Simulation summary

compound  symmetry  case  measured  theory  remark  result
Au/Rh/Pd(111) surface  -  -  -  RPBE with the computational hydrogen electrode  -  overpotential of oxygen reduction 0.799 V
HfO2: polar orthorhombic HfO2 with 1 N, 1 Ti and 1 H added, and 1 Hf and 2 O removed, in charge state +2, structure 110c19  -  -  -  Ours   (PBEsol)  -  energy from the start -0.74 eV
GaTeCl  Pnnm, No. 58  -  -  DFT-HSE06  -  calculated band gap 3.07 eV
Re₂Pd₂Ag  P3̄m1, No. 164  -  -  DFT-r2SCAN  -  formation energy -0.02 eV per atom
CsRb₃Zn₂O₃(O₂)  Cm, No. 8  -  -  DFT-r2SCAN  -  density 4.56 g/cm³; cohesive energy 3.14 eV/atom
B3 ZnO  -  (110) slab  -  r2SCAN+rVV10  -  surface energy 1.35 J/m²
SrNiSi  Pnma, No. 62  (101) slab, spin-unpolarized  -  DFT-r2SCAN  -  work function 2.40 eV
Cs3GdO3  C2/m  -  -  DFT-r2SCAN  -  volume 27.4 Å³ per atom
RaAuAs  P6̄m2, No. 187  (101̄1) slab  -  r2SCAN+rVV10  -  surface energy 0.77 J/m²
Ag₂HfCl₆  P3̄1m, No. 162  (101̄1) slab  -  rev-vdW-DF2  perhaps lowered by a distortion  surface energy 0.16 J/m²
AlP/SiGe₃ (ε = −0.76%, cation-first stacking, Sb–Zn pairs)  -  -  -  Ours   (PBE)  positive if it keeps its carrier in the second material  valence band offset 0.918 eV; conduction band offset 0.287 eV
LiSrAsS₄  I4̄, No. 82  -  -  r2SCAN+rVV10  -  volume 23.2 Å³ per atom
NdAsO₄  I4₁/amd, No. 141  -  -  DFT-PBEsol  -  volume 14.2 Å³ per atom
Ge₂O₃Cl₂  P321, No. 150  -  -  DFT-r2SCAN  -  density 2.39 g/cm³; energy above competing phases 62 meV/atom; cohesive energy 4.20 eV/atom
sulvanite-type Cu₃TaTe₄  -  -  -  r2SCAN+D4  -  magnetic moment 0.00 μB per atom
HoIrSi₃  I4mm, No. 107  -  -  DFT-r2SCAN  4f moments left out  magnetic moment 0.00 μB per atom
Si: silicon with 1 N and 2 Si added, structure 747dfd  -  -  -  Ours   (PBEsol)  -  energy from the start 0.50 eV
Ba₂CuAu  Amm2, No. 38  -  -  DFT-PBE  -  formation energy -0.39 eV per atom
KLi5Nb6O12  P31m  -  -  DFT-r2SCAN  -  density 5.56 g/cm³; energy above competing phases 21 meV/atom; cohesive energy 5.94 eV/atom
LaNiBi  P6₃/mmc, No. 194  -  -  r2SCAN+rVV10  -  formation energy -0.70 eV per atom
TlBi2ReO8  C2/m  -  -  DFT-r2SCAN  -  volume 15.0 Å³ per atom
HgInGaS4  I-4  -  HgInGaS4 (hexagonal): band gap 2.3 eV  G0W0 from r2SCAN  -  calculated band gap by G0W0 2.67 eV
ZnTe  -  -  band gap 2.2 eV (cubic, 298 K)  DFT-HSE06  -  calculated band gap 2.30 eV
Mn4Ni5Sb4  R3m  -  -  DFT-r2SCAN  -  volume 16.1 Å³ per atom
HfAgGa  P6̄m2, No. 187  (101̄2) slab  -  DFT-r2SCAN  -  surface energy 1.53 J/m²
La₄NiN  Cmc2₁, No. 36  -  -  DFT-r2SCAN  -  density 6.45 g/cm³; energy above competing phases 68 meV/atom; cohesive energy 4.76 eV/atom; states at Fermi level 0.76 per eV per atom
Heusler Co₂ZrSn  -  -  density 8.99 g/cm³ (AlCu2Mn type, X-ray density)  DFT-r2SCAN  -  density 8.87 g/cm³; energy above competing phases -40 meV/atom; cohesive energy 5.00 eV/atom; states at Fermi level 0.19 per eV per atom
RhSi  Pnma, No. 62  -  density 8.071 g/cm³ (MnP type, X-ray density)  DFT-r2SCAN  -  density 7.96 g/cm³; energy above competing phases -49 meV/atom; cohesive energy 5.90 eV/atom; states at Fermi level 0.27 per eV per atom
Σ5(100) twist GB in Cu with co-segregated Al and Y  -  -  -  VASP (PBEsol)  -  work of separation 2.59 J/m²; segregation energy -0.799 eV per solute
Te–Sn defect in Si (thickness 2.7 µm, doping 2e14 cm⁻³)  -  -  -  drift-diffusion with capture rates from HSE06-corrected PBE levels and PBE couplings  -  log10 of the dark current -19.1 A/cm²
ZrNiH  Cmcm, No. 63  (010) slab, spin-unpolarized  -  r2SCAN+rVV10  -  surface energy 1.94 J/m²
Sr₂(PO₄)I  P2₁/c, No. 14  -  -  DFT-r2SCAN  -  density 4.12 g/cm³; energy above competing phases -26 meV/atom